Computed values

crystal & space group & functional & remark & bulk over shear modulus & longitudinal sound speed [km/s] & transverse sound speed [km/s] & mean sound speed [km/s] & Debye temperature [K] & minimum lattice thermal conductivity [W/(m K)] \\
\hline
AlZn$_{6}$Ca$_{12}$ & Im$\bar{3}$ & r²SCAN & metallic, and in good metals electrons carry most of the heat & 1.76 & 4.30 & 2.45 & 2.72 & 261 & 0.53 \\
ZnNi$_{2}$Ba & R$\bar{3}$m & r²SCAN & metallic, and in good metals electrons carry most of the heat & 2.57 & 3.94 & 2.00 & 2.24 & 243 & 0.59 \\
TiAlGe & Cmcm & r²SCAN & metallic, and in good metals electrons carry most of the heat & 1.41 & 6.65 & 4.01 & 4.43 & 527 & 1.3 \\
GaZnPt$_{6}$ & P4/mmm & r²SCAN & metallic, and in good metals electrons carry most of the heat & 2.96 & 4.35 & 2.10 & 2.36 & 286 & 0.79 \\